Formula & Space group & Theory & Remark & Result \\
\hline
AgCd$_{2}$Pt & P4/mmm, #123 & GGA-PBEsol & - & min. optical phonon freq. at Γ (imag. as negative) 69.29 cm⁻¹; phonon-induced electrical resistivity parallel to the basal plane at 300 K 6.045 μΩ-cm; phonon-induced electrical resistivity in the c direction at 300 K 4.113 μΩ-cm; electron-phonon coupling constant λ 0.202; electron mean free path at 300 K 25.34 nm \\
GeRh$_{2}$Zn & Fm$\bar{3}$m, #225 & rev-vdW-DF2 & - & average DOS within approximately ±0.2 eV of the Fermi level 0.484 states/eV per atom; mean Fermi velocity ⟨v$_{F}$⟩ 3.994 10⁵ m/s \\
BrI$_{2}$K & P6$_{3}$/mmc, #194 & GGA-PBEsol & without LO-TO splitting & highest-frequency Γ mode without LO–TO splitting 193 cm⁻¹ \\
ordered PbZn$_{2}$S$_{2.5}$Se$_{0.5}$ & R3m, #160 & HSE06 & without LO-TO splitting & highest-frequency Γ mode without LO–TO splitting 326 cm⁻¹ \\